Simulation summary

formula	case	method	remark	energy of the final state with respect to the neutral passivated site alone and a free NH3 molecule [eV]
near-interface trivalent silicon (two Si back bonds, one O back bond), HfO2 on Si(001)	0.4 Å into the Si from interface 1, the upper (001) face of Si against HfO2, total charge 0, reaction: Si-H + NH3 → Si-NH2 + H2	RPBE	one path at one site in one model; the products have a lower arrangement; not checked against measurements	1.02